Computed values

| Formula | Symmetry | Functional | Result |
|---|---|---|---|
| Sc2Si3 | Fdd2 | r²SCAN+SOC | D(E) averaged from about 0.4 eV below to about 0.4 eV above E_F 0.357 states/eV per atom |
| CoFePt6 | Fm-3m | rVV10 | magnetic moment per atom 0.87 μB/atom |